First-principles data

Eliashberg theory (on r²SCAN's linear response, with PBEsol's spin-orbit correction) run on Ta2Ru6B (space group #225) finished: λep⟨(ħω)²⟩ = 308 meV², logarithmic average phonon frequency ω_log in r2SCAN, including any spin-orbit correction = 20.9 meV
DFT (r2SCAN) run on CaAg2Si2 (space group #139) finished: λep⟨(ħω)²⟩ = 165.8 meV², logarithmic average phonon frequency ω_log in r2SCAN, including any spin-orbit correction = 19.8 meV
DFT (r2SCAN) run on tetragonal ZrAl3 finished: λep⟨(ħω)²⟩ = 161 meV², logarithmic average phonon frequency ω_log in r2SCAN, including any spin-orbit correction = 26.5 meV
DFT (r2SCAN) run on Nb2Ru3Cd (space group #123) finished: λep⟨(ħω)²⟩ = 82.6 meV², logarithmic average phonon frequency ω_log in r2SCAN, including any spin-orbit correction = 18.5 meV
DFT (r2SCAN) run on Pt3In7 (space group #229) finished: λep⟨(ħω)²⟩ = 36.5 meV², ω_log (r2SCAN) = 10.2 meV
DFT (r2SCAN) run on MgAg2In (space group #225) finished: λep⟨(ħω)²⟩ = 48.1 meV², logarithmic average phonon frequency ω_log in r2SCAN, including any spin-orbit correction = 8.0 meV
DFT (r2SCAN) run on ThPtGa (space group #189) finished: λep⟨(ħω)²⟩ = 42.1 meV², ω_log (r2SCAN) = 9.3 meV
DFT (r2SCAN) run on Ba12Pt5Ag (space group C2/m) finished: λep⟨(ħω)²⟩ = 9.38 meV², ω_log (r2SCAN) = 6.1 meV
DFT (r2SCAN) run on 4H-Ag finished: λep⟨(ħω)²⟩ = 26.5 meV², logarithmic average phonon frequency ω_log in r2SCAN, including any spin-orbit correction = 11.9 meV
DFT (r2SCAN) run on ordered Hf0.5Zr0.5Ru (space group #225) finished: λep⟨(ħω)²⟩ = 62.8 meV², ω_log (r2SCAN) = 20.0 meV
DFT (r2SCAN) run on CaSc4Rh5 (space group P4/mmm) finished: λep⟨(ħω)²⟩ = 39.8 meV², logarithmic average phonon frequency ω_log in r2SCAN, including any spin-orbit correction = 17.7 meV
DFT (r2SCAN) run on Li4YP2 (space group R-3m) finished: λep⟨(ħω)²⟩ = 292.4 meV², logarithmic average phonon frequency ω_log in r2SCAN, including any spin-orbit correction = 26.3 meV
DFT (r2SCAN) run on NiPdSi2 (space group #26) finished: λep⟨(ħω)²⟩ = 195 meV², ω_log (r2SCAN) = 19.6 meV